Within HSE, BaMnAsCl [Cm] (+3.6% biaxial strain in the (001) plane) is found to have a largest local magnetic moment (spin contribution) of 4.453 Bohr magnetons. MgSn5O6 [P4mm, #99] (biaxially strained by +1.2% in the (001) plane) was studied in revPBE+D3, where its m_h* (harmonic average over directions) equals 1.584 m₀.